formula; system; method; remark; result
product complex of the gas-phase reaction Si(CH3)2(N(CH3)2)2 + Si(OCH3)(OSiH3)3 → Si(CH3)2(OCH3)(N(CH3)2) + Si(OSiH3)3(N(CH3)2); "singlet; second reactant: a molecular model of a methoxy group; surface modeled: silica"; ωB97X-D3(BJ); -; "Si-N internuclear distance for the bond broken in going from reactants to products 4.22 Å; Si–N Mayer BO (bond cleaved in the reaction) 0.00; Si-O internuclear distance for the bond broken in going from reactants to products 3.39 Å; Si–O Mayer BO (bond cleaved in the reaction) 0.00; Si–O separation for the bond created by the reaction 1.66 Å; Mayer bond index of the Si-O bond that the reaction creates 1.03"
TS3 (Si–N bond cleavage by HF, Si nitride model cluster Si(NH2)2(OH)-N(SiH3)2, aqueous phase); "3 further explicit waters, etchant at 1 mol/L, associative path; at this point: Si-O forms and H transfer"; B3LYP-D4/C-PCM; -; "length of the Si–N bond to the leaving group 1.748 Å; magnitude of the unstable-mode frequency 59 cm⁻¹; incipient Si–O bond length 2.817 Å; ∠(incoming group···central atom–leaving group) 173 degrees"
fourth intermediate in the aqueous cleavage of the Si-N bond of Si(NH2)F2-N(SiH3)2 (a cluster model of silicon nitride) by water; "3 further explicit waters, in pure water, associative path; at this point: adduct"; B3LYP-D4/C-PCM; -; length of the Si–N bond to the leaving group 2.002 Å
gas-phase reaction HfCl4 + cyclo[NHSiH2NHSiH2] → Hf(NHSiH2NHSiH2Cl)Cl3; "second reactant: a molecular model of a silazane ring of two Si; surface modeled: silicon nitride"; ωB97X-D3(BJ); a structure keeps a stray imaginary mode; "length of the reacting Si–N bond in the second reactant 1.73 Å; Mayer bond order of the reacting Si-N bond in the second reactant 1.05; Hirshfeld atomic charge of Si at the reaction center in reactant 2 0.42 e"
third transition state in the aqueous cleavage of the Si-N bond of Si(OSiH3)2(NH2)-NHSiH3 (a cluster model of silicon oxynitride) by F⁻; "3 further explicit waters, etchant at 1 mol/L, associative path; at this point: Si-O forms and H transfer"; B3LYP-D4/C-PCM; -; "length of the Si–N bond to the leaving group 1.755 Å; magnitude of the unstable-mode frequency 90 cm⁻¹; incipient Si–O bond length 2.628 Å; ∠(incoming group···central atom–leaving group) 83 degrees"
third transition state in the aqueous cleavage of the Si-N bond of Si(OH)2-NH in the ring Si(OH)2NH(SiH2NH)3 (a cluster model of silicon nitride) by OH⁻; "3 further explicit waters, etchant at 1 mol/L, associative path; at this point: Si-N breaks and 2 H transfers"; B3LYP-D4/C-PCM; -; "length of the Si–N bond to the leaving group 2.148 Å; magnitude of the unstable-mode frequency 852 cm⁻¹"
seventh transition state in the aqueous cleavage of the Si-N bond of Si(NH2)2(OH)-NHSiH3 (a cluster model of silicon nitride) by water (helped by H2PO4⁻); "3 further explicit waters, etchant at 1 mol/L, associative path; at this point: H transfer"; B3LYP-D4/C-PCM; -; "length of the Si–N bond to the leaving group 1.882 Å; magnitude of the unstable-mode frequency 806 cm⁻¹"
third intermediate in the aqueous cleavage of the Si-N bond of Si(OSiH3)(NH2)2-NHSiH3 (a cluster model of silicon oxynitride) by water (helped by H3PO4); "3 further explicit waters, etchant at 1 mol/L, associative path; at this point: adduct"; B3LYP-D4/C-PCM; -; length of the Si–N bond to the leaving group 1.780 Å
protolytic elimination of HCl from SiH2Cl2 + HN(CH3)2 to form SiH2ClN(CH3)2 in the gas phase; -; ωB97X-D3(BJ); -; "Si-N bond length in the first product (bond formed by the reaction) 1.70 Å; MBO(Si–N) for the new bond in the first product 1.21; net atomic charge of Si in the first product by Hirshfeld partitioning 0.36 e; H–Cl internuclear separation for the new bond in the second-listed product 1.28 Å; H–Cl Mayer bond order in the second product (new bond) 0.99"
first intermediate in the aqueous cleavage of the Si-N bond of Si(OH)3-NH2 (a cluster model of silicon nitride) by acid hydrolysis with H3O⁺; "3 further explicit waters, etchant at 1 mol/L, associative path; at this point: adduct"; B3LYP-D4/C-PCM; -; length of the Si–N bond to the leaving group 1.921 Å
third intermediate in the aqueous cleavage of the Si-N bond of Si(NH2)3-NHSi(CH3)3 (a cluster model of SiCN) by HF; "3 further explicit waters, etchant at 1 mol/L, associative path; at this point: adduct"; B3LYP-D4/C-PCM; -; "length of the Si–N bond to the leaving group 2.056 Å; d(Si–F) of the new bond 1.719 Å; angle subtended at the central atom by the added group and the leaving group 179 degrees"
reactant complex of the gas-phase reaction Si(CH3)3(NHSi(CH3)3) + HOSiH2OSiH2OH → Si(CH3)3(OSiH2OSiH2OH) + Si(CH3)3(NH2); "singlet; second reactant: a molecular model of a pair of neighbouring silanols; surface modeled: silica"; ωB97X-D3(BJ); -; "Si-N internuclear distance for the bond broken in going from reactants to products 1.75 Å; Si–N Mayer BO (bond cleaved in the reaction) 0.99; H-O internuclear distance for the bond broken in going from reactants to products 0.99 Å; H–O Mayer BO (bond cleaved in the reaction) 0.85; Si–O separation for the bond created by the reaction 3.65 Å; Mayer bond index of the Si-O bond that the reaction creates 0.00"
third intermediate in the aqueous cleavage of the Si-N bond of Si(NH2)2F-NHSiH3 (a cluster model of silicon nitride) by NH2OH (by its O); "3 further explicit waters, etchant at 1 mol/L, associative path; at this point: adduct"; B3LYP-D4/C-PCM; -; "length of the Si–N bond to the leaving group 1.732 Å; d(Si–O) of the new bond 1.680 Å; angle subtended at the central atom by the added group and the leaving group 120 degrees"
the intermediate in the aqueous cleavage of the Si-N bond of Si(NH2)3-NHBH2 (a cluster model of SiBN) by F⁻; "3 further explicit waters, etchant at 1 mol/L, associative path; at this point: adduct"; B3LYP-D4/C-PCM; -; "length of the Si–N bond to the leaving group 1.865 Å; d(Si–F) of the new bond 1.826 Å; angle subtended at the central atom by the added group and the leaving group 178 degrees"
sixth transition state in the aqueous cleavage of the Si-N bond of SiH(NH2)2-NHSiH3 (a cluster model of hydrogen-rich nitride or polysilazane) by acid hydrolysis with H3O⁺; "3 further explicit waters, etchant at 1 mol/L, associative path; at this point: Si-N breaks"; B3LYP-D4/C-PCM; -; "length of the Si–N bond to the leaving group 2.687 Å; magnitude of the unstable-mode frequency 68 cm⁻¹"
first transition state in the aqueous cleavage of the Si-N bond of Si(OH)3-NHSiH3 (a cluster model of silicon nitride) by HF with acetic acid; "3 further explicit waters, etchant at 1 mol/L, its parts already together, associative path; at this point: Si-F forms"; B3LYP-D4/C-PCM; -; "length of the Si–N bond to the leaving group 1.837 Å; magnitude of the unstable-mode frequency 70 cm⁻¹; incipient Si–F bond length 2.525 Å; ∠(incoming group···central atom–leaving group) 173 degrees"
transition state 3 for aqueous-phase rupture of the Si–N bond by OH⁻ in a Si(NH2)F2-NHSiH3 cluster representing silicon nitride; "3 further explicit waters, etchant at 1 mol/L, associative path; at this point: Si-N breaks and H transfer"; B3LYP-D4/C-PCM; -; "length of the Si–N bond to the leaving group 2.142 Å; magnitude of the unstable-mode frequency 552 cm⁻¹"
first TS of Si-N bond scission by the H2F3⁻ ion in aqueous solution (Si(OH)3-NH2 cluster model of silicon nitride); "3 further explicit waters, etchant at 1 mol/L, associative path; at this point: Si-F forms and H transfer"; B3LYP-D4/C-PCM; -; "length of the Si–N bond to the leaving group 1.863 Å; magnitude of the unstable-mode frequency 85 cm⁻¹; incipient Si–F bond length 2.492 Å; ∠(incoming group···central atom–leaving group) 179 degrees"
second intermediate in the aqueous cleavage of the Si-N bond of SiH3-NHSiH3 (a cluster model of hydrogen-rich nitride or polysilazane) by F⁻; "3 further explicit waters, etchant at 1 mol/L, associative path; at this point: adduct"; B3LYP-D4/C-PCM; -; "length of the Si–N bond to the leaving group 2.098 Å; d(Si–F) of the new bond 1.727 Å; angle subtended at the central atom by the added group and the leaving group 179 degrees"
intermediate 2 of Si(NH2)(OH)2-NHSiH3 + H2O (Si–N scission, H3PO4-assisted, aqueous, silicon nitride cluster model); "3 further explicit waters, etchant at 1 mol/L, associative path; at this point: adduct"; B3LYP-D4/C-PCM; -; length of the Si–N bond to the leaving group 1.764 Å
fourth transition state in the aqueous cleavage of the Si-N bond of Si(OSiH3)(NH2)2-NHSiH3 (a cluster model of silicon oxynitride) by HF with H3O⁺; "3 further explicit waters, etchant at 1 mol/L, its parts already together, associative path; at this point: H transfer"; B3LYP-D4/C-PCM; -; "length of the Si–N bond to the leaving group 1.806 Å; magnitude of the unstable-mode frequency 371 cm⁻¹"
third transition state of the Si-N cleavage reaction in the aqueous etching of SiCN by HF (modeled with the Si(NH2)3-N(CH3)SiH3 cluster); "3 further explicit waters, etchant at 1 mol/L, associative path; at this point: H transfer"; B3LYP-D4/C-PCM; -; "length of the Si–N bond to the leaving group 2.091 Å; magnitude of the unstable-mode frequency 748 cm⁻¹"
SiCN cluster model Si(CH3)3-NHSiH3 in the intermediate state of its Si–N bond-breaking reaction with OH⁻ in water; "3 further explicit waters, etchant at 1 mol/L, associative path; at this point: adduct"; B3LYP-D4/C-PCM; -; "length of the Si–N bond to the leaving group 1.926 Å; d(Si–O) of the new bond 2.037 Å; angle subtended at the central atom by the added group and the leaving group 176 degrees"
third transition state in the aqueous cleavage of the Si-N bond of Si(OH)3-N(SiH3)2 (a cluster model of silicon nitride) by NH2OH (by its O); "3 further explicit waters, etchant at 1 mol/L, associative path; at this point: Si-N breaks"; B3LYP-D4/C-PCM; -; "length of the Si–N bond to the leaving group 2.317 Å; magnitude of the unstable-mode frequency 134 cm⁻¹"
gaseous Si(NMe2)(OMe)3; name: (dimethylamino)trimethoxysilane; ωB97X-D3(BJ); -; "R_Si–N 1.699 Å; minimum Si–O distance between central atom and ligand 1.631 Å; center-to-ligand d_max(Si–O) 1.641 Å; narrowest N–Si–O angle 107 degrees; largest N–Si–O bond angle 116 degrees; smallest ∠(O–Si–O) 105 degrees"
fourth intermediate in the aqueous cleavage of the Si-N bond of Si(NH2)3-NH2 (a cluster model of silicon nitride) by water (helped by acetic acid); "3 further explicit waters, etchant at 1 mol/L, associative path; at this point: adduct"; B3LYP-D4/C-PCM; -; "length of the Si–N bond to the leaving group 1.716 Å; d(Si–O) of the new bond 1.667 Å; angle subtended at the central atom by the added group and the leaving group 120 degrees"
fourth transition state in the aqueous cleavage of the Si-N bond of Si(NH2)3-NHSiH3 (a cluster model of silicon nitride) by water (helped by acetic acid); "3 further explicit waters, etchant at 1 mol/L, associative path; at this point: Si-N breaks"; B3LYP-D4/C-PCM; -; "length of the Si–N bond to the leaving group 2.839 Å; magnitude of the unstable-mode frequency 62 cm⁻¹"
first transition state in the aqueous cleavage of the Si-N bond of SiF3-NHSiH3 (a cluster model of silicon nitride) by two HF; "3 further explicit waters, etchant at 1 mol/L, its parts already together, associative path; at this point: Si-F forms and H transfer"; B3LYP-D4/C-PCM; -; "length of the Si–N bond to the leaving group 1.671 Å; magnitude of the unstable-mode frequency 68 cm⁻¹; incipient Si–F bond length 2.616 Å; ∠(incoming group···central atom–leaving group) 79 degrees"
third transition state in the aqueous cleavage of the Si-N bond of Si(NHSiH3)(OH)2-NHSiH3 (a cluster model of silicon nitride) by F⁻; "3 further explicit waters, etchant at 1 mol/L, associative path; at this point: Si-N breaks and H transfer"; B3LYP-D4/C-PCM; -; "length of the Si–N bond to the leaving group 2.122 Å; magnitude of the unstable-mode frequency 805 cm⁻¹"
second transition state in the aqueous cleavage of the Si-N bond of Si(NHSiH3)3-NH2 (a cluster model of silicon nitride) by H2O2 (keeping its O-O bond); "3 further explicit waters, etchant at 1 mol/L, associative path; at this point: Si-N breaks"; B3LYP-D4/C-PCM; -; "length of the Si–N bond to the leaving group 2.592 Å; magnitude of the unstable-mode frequency 116 cm⁻¹"
the first transition state in the aqueous cleavage of the Si-N bond of Si(OH)2-NH in the ring Si(OH)2NH(SiH2NH)2 (a cluster model of silicon nitride) by OH⁻; "3 further explicit waters, etchant at 1 mol/L, associative path; at this point: Si-O forms"; B3LYP-D4/C-PCM; -; "length of the Si–N bond to the leaving group 1.759 Å; magnitude of the unstable-mode frequency 178 cm⁻¹; incipient Si–O bond length 2.363 Å; ∠(incoming group···central atom–leaving group) 178 degrees"
the intermediate in the aqueous cleavage of the Si-N bond of Si(OH)3-NHSiH3 (a cluster model of silicon nitride) by water; "3 further explicit waters, in pure water, associative path; at this point: adduct"; B3LYP-D4/C-PCM; -; length of the Si–N bond to the leaving group 2.079 Å